Computed values

Formula & Space group & Case & Functional & Mean separation ⟨d⟩ between copper and its 9 closest neighbors [angstrom] \\
\hline
Sr$_{2}$Mg$_{4}$CuAu & No. 38 & 1 + 1 superlattice & r2SCAN & 2.951 \\